Computed values

Compound; System; Theory; Remark; Result
gas-phase reaction ScCp2(vinyl) → ScCp2 + vinyl; -; ωB97M-V//PBE0-D3(BJ); not checked against measurements; "bond dissociation enthalpy (BDE) at 298 K 298.4 kJ mol⁻¹; Gibbs energy change on reaction at 298 K and 1 bar 243 kJ mol⁻¹; Gibbs energy change on reaction at 500 K and 1 bar 206 kJ mol⁻¹; Gibbs energy change on reaction at 700 K and 1 bar 169 kJ mol⁻¹"
gas-phase reaction MoO2(OMe)2 → MoO2(OMe) + OMe; -; ωB97M-V//PBE0-D3(BJ); not checked against measurements; "bond dissociation enthalpy (BDE) at 298 K 390.9 kJ mol⁻¹; Gibbs energy change on reaction at 298 K and 1 bar 337 kJ mol⁻¹; Gibbs energy change on reaction at 500 K and 1 bar 299 kJ mol⁻¹; Gibbs energy change on reaction at 700 K and 1 bar 262 kJ mol⁻¹"
gas-phase reaction NbBr4 → NbBr3 + Br; -; PBE0-D3(BJ); not checked against measurements; "bond dissociation enthalpy (BDE) at 298 K 340.1 kJ mol⁻¹; reaction entropy at 298 K and 1 bar 146 J/(mol K)"
the gas-phase reaction GeMe2(NH2)2 → GeMe2(NH2) + NH2; -; CCSD(T)//PBE0-D3(BJ); not checked against measurements; bond dissociation enthalpy (BDE) at 298 K 369.0 kJ mol⁻¹
gas-phase reaction CHI3 → CI3 + H; -; ωB97M(2)//PBE0-D3(BJ); -; bond dissociation enthalpy (BDE) at 298 K 383.5 kJ mol⁻¹
gas-phase reaction BCl2(OSiMe3) → BCl2 + OSiMe3; -; ωB97M-V//PBE0-D3(BJ); not checked against measurements; "bond dissociation enthalpy (BDE) at 298 K 636.6 kJ mol⁻¹; Gibbs energy change on reaction at 298 K and 1 bar 581 kJ mol⁻¹; Gibbs energy change on reaction at 500 K and 1 bar 540 kJ mol⁻¹; Gibbs energy change on reaction at 700 K and 1 bar 500 kJ mol⁻¹"
gas-phase reaction Ru(dmae)3 → Ru(dmae)2 + dmae; dmae: 2-dimethylaminoethoxo; r²SCAN-D4//PBE0-D3(BJ); "not checked against measurements; a ground state's spin is unsure"; bond dissociation enthalpy (BDE) at 298 K 245.6 kJ mol⁻¹
the gas-phase reaction Si(NMe2)3(hfac) → Si(NMe2)3 + hfac; hfac: hexafluoroacetylacetonato; r²SCAN-D4//PBE0-D3(BJ); not checked against measurements; bond dissociation enthalpy (BDE) at 298 K 437.0 kJ mol⁻¹
the gas-phase reaction Ti(OSiMe3)4 → Ti(OSiMe3)3 + OSiMe3; -; ωB97M-V//PBE0-D3(BJ); not checked against measurements; "bond dissociation enthalpy (BDE) at 298 K 475.8 kJ mol⁻¹; Gibbs energy change on reaction at 298 K and 1 bar 403 kJ mol⁻¹; Gibbs energy change on reaction at 500 K and 1 bar 352 kJ mol⁻¹; Gibbs energy change on reaction at 700 K and 1 bar 300 kJ mol⁻¹"
gas-phase reaction GeCl4(NMe3) → GeCl4 + NMe3; -; CCSD(T)//PBE0-D3(BJ); not checked against measurements; bond dissociation enthalpy (BDE) at 298 K 23.6 kJ mol⁻¹
gas-phase reaction W(OEt)6 → W(OEt)5 + OEt; -; ωB97M(2)//PBE0-D3(BJ); not checked against measurements; bond dissociation enthalpy (BDE) at 298 K 321.6 kJ mol⁻¹
the gas-phase reaction GaCl3(NH3) → GaCl3 + NH3; -; ωB97M(2)//PBE0-D3(BJ); this method missed its lab check; bond dissociation enthalpy (BDE) at 298 K 128.2 kJ mol⁻¹
gas-phase reaction SeMe(NHMe) → SeMe + NHMe; -; ωB97M(2)//PBE0-D3(BJ); not checked against measurements; bond dissociation enthalpy (BDE) at 298 K 227.4 kJ mol⁻¹
gas-phase reaction WF6(thf) → WF6 + THF; thf: tetrahydrofuran; PBE0-D3(BJ); this method missed its lab check; "bond dissociation enthalpy (BDE) at 298 K 13.5 kJ mol⁻¹; reaction entropy at 298 K and 1 bar 170 J/(mol K)"
gas-phase reaction CHCl3 → CHCl2 + Cl; -; ωB97M(2)//PBE0-D3(BJ); -; bond dissociation enthalpy (BDE) at 298 K 310.5 kJ mol⁻¹
the gas-phase reaction ScCl2(OEt) → ScCl2 + OEt; -; ωB97M(2)//PBE0-D3(BJ); not checked against measurements; bond dissociation enthalpy (BDE) at 298 K 492.7 kJ mol⁻¹
gas-phase reaction SiBr(NMe2)3 → Si(NMe2)3 + Br; -; ωB97M(2)//PBE0-D3(BJ); -; bond dissociation enthalpy (BDE) at 298 K 429.0 kJ mol⁻¹
gas-phase reaction TiCl3(NHiPr) → TiCl3 + NHiPr; -; r²SCAN-D4//PBE0-D3(BJ); not checked against measurements; bond dissociation enthalpy (BDE) at 298 K 333.3 kJ mol⁻¹
gas-phase reaction Si(CH2Ph)(NMe2)3 → Si(NMe2)3 + CH2Ph; -; ωB97M-V//PBE0-D3(BJ); -; "bond dissociation enthalpy (BDE) at 298 K 348.0 kJ mol⁻¹; Gibbs energy change on reaction at 298 K and 1 bar 285 kJ mol⁻¹; Gibbs energy change on reaction at 500 K and 1 bar 241 kJ mol⁻¹; Gibbs energy change on reaction at 700 K and 1 bar 196 kJ mol⁻¹"
gas-phase reaction ZrCl3(NEtMe) → ZrCl3 + NEtMe; -; ωB97M-V//PBE0-D3(BJ); not checked against measurements; "bond dissociation enthalpy (BDE) at 298 K 373.0 kJ mol⁻¹; Gibbs energy change on reaction at 298 K and 1 bar 319 kJ mol⁻¹; Gibbs energy change on reaction at 500 K and 1 bar 281 kJ mol⁻¹; Gibbs energy change on reaction at 700 K and 1 bar 245 kJ mol⁻¹"
the gas-phase reaction ZnMe(NMe2) → Zn(NMe2) + Me; -; CCSD(T)//PBE0-D3(BJ); the same calculation in ωB97M-V missed its lab check; bond dissociation enthalpy (BDE) at 298 K 327.0 kJ mol⁻¹
the gas-phase reaction ZnH(NEtMe) → ZnH + NEtMe; -; PBE0-D3(BJ); not checked against measurements; "bond dissociation enthalpy (BDE) at 298 K 279.1 kJ mol⁻¹; reaction entropy at 298 K and 1 bar 162 J/(mol K)"
the gas-phase reaction WF2(OH)4 → WF2(OH)3 + OH; -; CCSD(T)//PBE0-D3(BJ); not checked against measurements; bond dissociation enthalpy (BDE) at 298 K 352.4 kJ mol⁻¹
the gas-phase reaction PFCl2 → PCl2 + F; -; ωB97M-V//PBE0-D3(BJ); -; "bond dissociation enthalpy (BDE) at 298 K 491.3 kJ mol⁻¹; Gibbs energy change on reaction at 298 K and 1 bar 450 kJ mol⁻¹; Gibbs energy change on reaction at 500 K and 1 bar 422 kJ mol⁻¹; Gibbs energy change on reaction at 700 K and 1 bar 394 kJ mol⁻¹"